HfVTi2N4 (space group Pmm2) was studied in PBEsol (remark: without LO-TO splitting), where its highest phonon wavenumber at q = 0 (without LO–TO splitting) equals 732 cm-1. Within PBEsol, La2Rh (space group R-3m, rhombohedral) (remark: doubtful: it relaxed to a cell whose proportions differ from the given one's by over 8%; without LO-TO splitting) is found to have a highest phonon wavenumber at q = 0 (without LO–TO splitting) of 134 cm-1. GaInPdRu (space group Pmmm, orthorhombic) was studied in PET-OMAD-S (machine-learned potential) (remark: without LO-TO splitting), where its highest phonon wavenumber at q = 0 (without LO–TO splitting) equals 237 cm-1. Within r²SCAN, LaOPZn (space group R-3m, rhombohedral) (-4.5% uniaxial strain along [11-20]) (remark: without LO-TO splitting) is found to have a highest phonon wavenumber at q = 0 (without LO–TO splitting) of 409 cm-1. Within r²SCAN, Al3AsP2 (space group P-4m2, tetragonal) (at 1 GPa) (remark: without LO-TO splitting) is found to have a highest phonon wavenumber at q = 0 (without LO–TO splitting) of 480 cm-1. Pd5Tl (space group Cmmm, orthorhombic) was studied in PBEsol (remark: without LO-TO splitting), where its highest phonon wavenumber at q = 0 (without LO–TO splitting) equals 202 cm-1. Within MACE-MPA-0 (machine-learned potential), BaCa2O2Se2Sr (space group P3m1, trigonal) (on the lattice of BaSrCa2O2S2) (remark: without LO-TO splitting) is found to have a highest phonon wavenumber at q = 0 (without LO–TO splitting) of 559 cm-1. Within PBEsol, GaIn5Sb6 (space group P31m, trigonal) (remark: without LO-TO splitting) is found to have a highest phonon wavenumber at q = 0 (without LO–TO splitting) of 200 cm-1. H4Na4SSe2Te (space group Cm, monoclinic) was studied in PBEsol (remark: without LO-TO splitting), where its highest phonon wavenumber at q = 0 (without LO–TO splitting) equals 2420 cm-1. Within r²SCAN, Nb2Se6Sr (space group C2/m, monoclinic) (remark: without LO-TO splitting) is found to have a highest phonon wavenumber at q = 0 (without LO–TO splitting) of 301 cm-1. Within r²SCAN, Al2Co3Ge2 (space group Immm, orthorhombic) (remark: without LO-TO splitting) is found to have a highest phonon wavenumber at q = 0 (without LO–TO splitting) of 390 cm-1. LaNi2Si (space group Pmmn) was studied in HSE12 (remark: without LO-TO splitting), where its highest phonon wavenumber at q = 0 (without LO–TO splitting) equals 346 cm-1.